Simulation summary

According to r²SCAN, ErIrSn [P-62m] has a PDOS(E<sub>F</sub>) of erbium 5d orbitals per eV per atom of Er of 0.60, a PDOS(E<sub>F</sub>) of iridium 5d orbitals per eV per atom of Ir of 0.49, a PDOS(E<sub>F</sub>) of tin 5s orbitals per eV per atom of Sn of 0.018 and a PDOS(E<sub>F</sub>) of tin 5p orbitals per eV per atom of Sn of 0.53.
At the r²SCAN level, LuPdGa<sub>2</sub> [Cmcm] shows an Im ε<sub>inter</sub> at ħω = 0.5 eV of 39, an Im ε<sub>inter</sub> at ħω = 0.75 eV of 26, an Im ε<sub>inter</sub> at ħω = 1 eV of 26, an Im ε<sub>inter</sub> at ħω = 1.25 eV of 30, an Im ε<sub>inter</sub> at ħω = 1.5 eV of 25 and an Im ε<sub>inter</sub> at ħω = 2 eV of 18.
According to r2SCAN+rVV10, C12H12Ag2N8Zn [P-421c] has an energy offset between the first and second valence bands of 0.00 eV.
At the r²SCAN level, YTi<sub>2</sub>Al<sub>5</sub> [I4/mmm] shows a net magnetization of 0.00 μB/atom.
At the r²SCAN level, Pd<sub>2</sub>Au<sub>6</sub>Ga [P-1] shows a palladium 4d occupation number per atom of 9.4, a centre of gravity of the occupied Pd 4d states with respect to the Fermi energy of -2.42 eV, a gold 5d occupation number per atom of 9.7, a centre of gravity of the occupied Au 5d states with respect to the Fermi energy of -4.43 eV, a gallium 4s occupation number per atom of 1.4 and a centre of gravity of the occupied Ga 4s states with respect to the Fermi energy of -6.74 eV.
At the r2SCAN+rVV10 level, CsBiSeS [R3m] shows an electric field gradient V<sub>zz</sub> at Cs of -14.5 ×10²¹ V/m², an electric field gradient asymmetry η at the cesium nucleus of 0.00, an absolute value of the nuclear quadrupole coupling constant of cesium of 1.20 MHz, a max. NQR freq. (Cs) of 0.258 MHz, an electric field gradient V<sub>zz</sub> at Bi of 1.64 ×10²¹ V/m² and an electric field gradient asymmetry η at the bismuth nucleus of 0.00.
According to r²SCAN, the Ce-Pd-Ga compound CePd2Ga [Pnma] has a nearest-neighbour bond length d(Pd–Ga) of 2.56 Å and a nearest-neighbour bond length d(Ce–Pd) of 3.06 Å.
At the r²SCAN level, K<sub>3</sub>AgZn<sub>2</sub>F<sub>9</sub> [P-3m1] shows a saturation magnetisation μ_0M_s of 0.055 T and a Fermi-level spin polarization of -100 %.
At the r²SCAN level, cubic antiperovskite copper palladium nitride (remark: metallic, and in good metals electrons carry most of the heat) shows a bulk-to-shear modulus ratio of 2.75, a longitudinal sound velocity of 5.44 km s⁻¹, a S-wave velocity V<sub>S</sub> of 2.69 km s⁻¹, a mean sound velocity v<sub>m</sub> of 3.02 km s⁻¹, a Θ<sub>D</sub> of 400 K and a theoretical minimum κ<sub>L</sub> of 1.2 W m⁻¹ K⁻¹.
According to r2SCAN+rVV10, SrCrC [P4/nmm] has a mean net atomic charge of Sr from Bader analysis of 0.88 e, a mean net atomic charge of Cr from Bader analysis of 1.00 e and a mean net atomic charge of C from Bader analysis of -1.79 e.
According to r2SCAN shifted to the HSE06 gap, Gd2Zr2O7 [C2/m] has a lowest photon energy with direct absorption coefficient α<sub>dir</sub> ≥ 1 μm⁻¹ of 6.21 eV, a calculated E<sub>onset</sub> − E<sub>g</sub> of 0.43 eV, a lowest photon energy with direct absorption coefficient α<sub>dir</sub> ≥ 10 μm⁻¹ of 6.44 eV, a direct absorption coefficient at 589 nm of 0.00 per μm and a maximum theoretical PV efficiency for a 0.5-micrometer-thick absorber (direct absorption only) of 0.0 %.
At the r²SCAN level, FePd<sub>4</sub>Cu [Cmmm] shows a calculated band gap of 0.00 eV.